Computed values

Calculations on a recoiling N atom in Si3N4 (β-Si3N4 structure, on a threefold axis, bonded to 3 Si, 182-atom cell at 0 K, kicked along [-0.96 1 -0.04 0.97], 15° from pointing at a bonded neighbour, on a line that passes 0.5 Å from the Si atom 1.7 Å ahead) with r2SCAN molecular dynamics yield a maximum PKA displacement at a recoil energy of 35.7 eV of 1.90 Å, a maximum PKA displacement at a recoil energy of 39.1 eV of 2.33 Å and a maximum PKA displacement at a recoil energy of 42.8 eV of 3.01 Å.